Within r2SCAN+rVV10, the reaction Si-N + HBr → Si-Br + H-N of one molecule with one Si-N bond in a-SiCN:H (39 at.% H, Si$_{36}$N$_{22}$C$_{28}$H$_{54}$) (one typical site, d(Si–N) = 1.76 Å, ∠Si–N–Si = 106° and 117° to this bond, attacked Si coordination 1 H + 1 N + 2 C, leaving N coordination 3 Si) (remark: this method missed its lab check on reaction energies; the glass is a bond-switching model) is found to have a free energy of reaction (each gas at 1 bar, 25 °C) of -0.39 eV, a free energy of reaction (each gas at 1 bar, 400 °C) of 0.17 eV and a free energy of reaction (each gas at 1 bar, 900 °C) of 0.90 eV.